| Formula | Space group | Method | Result |
|---|---|---|---|
| HgMg₃Te₄ | P4̄3m, #215 | r2SCANh | theoretical band gap 2.04 eV |
| SrPt2Cd3 | P6/mmm | SevenNet-l3i5 (machine-learned potential) | bulk modulus 81 GPa |
| NaPS | P21/m | optPBE-vdW | lowest optical phonon at the zone centre (negative if imaginary) -65.93 cm⁻¹ |
| WNb | Cmm2, #35 | r2SCAN | theoretical band gap 0.00 eV |